Computed values

CsCeNb2O7 in P4/mmm; DFT (r2SCAN); max. atomic moment 0.92 μ_B; spontaneous magnetization 0.00 T; lowest energy among non-FM spin configurations, referenced to FM -5 meV per magnetic atom